Simulation summary

- BaPdAgGe2 (I-4m2, no. 119): r2SCAN meta-GGA EFG Vzz (Ba) 0.81 ×10²¹ V/m², asymmetry parameter η of the Ba EFG tensor 0.00, modulus of the barium nuclear quadrupole coupling e²Qq/h 4.62 MHz, highest nuclear quadrupole resonance frequency of barium 2.31 MHz, EFG Vzz (Pd) 4.12 ×10²¹ V/m², asymmetry parameter η of the Pd EFG tensor 0.00
- C6H7O3F (P1, no. 1): r2SCAN+rVV10 EFG Vzz (F) 27.4 ×10²¹ V/m², asymmetry parameter η of the F EFG tensor 0.11
- Zr2Rh3Ge (P63/mmc, no. 194): r2SCAN meta-GGA EFG Vzz (Ge) -5.42 ×10²¹ V/m², asymmetry parameter η of the Ge EFG tensor 0.00, modulus of the germanium nuclear quadrupole coupling e²Qq/h 25.7 MHz, highest nuclear quadrupole resonance frequency of germanium 4.28 MHz
- Cs3SbF8 (P63mc): r2SCAN meta-GGA EFG Vzz (Cs) -4.90 ×10²¹ V/m², asymmetry parameter η of the Cs EFG tensor 0.19, modulus of the cesium nuclear quadrupole coupling e²Qq/h 0.406 MHz, highest nuclear quadrupole resonance frequency of cesium 0.087 MHz, EFG Vzz (Sb) -1.84 ×10²¹ V/m², asymmetry parameter η of the Sb EFG tensor 0.00